The reaction OH* + N2H4 → NHNH2* + H2O (surface group's replacement) on a-InGaZnO4 at a surface coverage of 6.9 OH/nm² (computational cell spanning 1.16 nm^2) was studied in rev-vdW-DF2//r2SCAN+rVV10 (remark: not checked against measurements; a higher saddle may lie on the way; one patch of a glass that a learned potential made; the barrier may be largely the molecule's release from another site), where its reaction barrier with respect to the adsorbed initial state equals 0.94 eV, its ETS relative to the separated reactants equals -0.28 eV, its ΔE‡_rev (adsorbed products → TS) equals 0.78 eV and its overall energy barrier including desorption (largest rise from any state to a subsequent one) equals 1.02 eV.